Calculated properties

At the LDA level, Ga<sub>3</sub>AlN<sub>3</sub>As (Pm, no. 6) (with the lattice vectors of In<sub>3</sub>AlN<sub>3</sub>As) shows a N(E) within ~0.2 eV of E<sub>F</sub> of 0.095 states/eV per atom.
According to GW (G0W0 from PBEsol), Ba<sub>4</sub>Sn<sub>3</sub>O<sub>10</sub> (I4/mmm, no. 139) has a computed E<sub>gap</sub> of 2.94 eV.